According to r2SCAN, rhombohedral CoPdPt2 [R3m] has a magnetisation of 0.65 T and a spin polarisation at Fermi level of -63 %. According to r²SCAN+rVV10, triclinic C9H23N3Si [P-1] has an electrons per atom (filled shells, C 2p) of 3.2 and a band centre from the valence band top (filled shells, C 2p) of -5.15 eV.